The band of the B-O stretch of O bonded to B and Si (mixed with the symmetric B-O stretch of OH bonded to B; one mode per cell) at the reacting site before the step B-O-H* + HfCl4 → B-O-HfCl3* + HCl (earlier: BCl3 binds at O-H and loses Cl as HCl, then H2O replaces the grafted group's Cl with OH, releasing HCl (twice)) on α-cristobalite SiO2(101) with a single-silanol density of 4.9 nm⁻² (A_cell = 1.6 nm²) was studied in rev-vdW-DF2 (remark: such values missed their lab check in r2SCAN+rVV10), where its harmonic vibrational wavenumber ν̃ equals 1398 cm-1.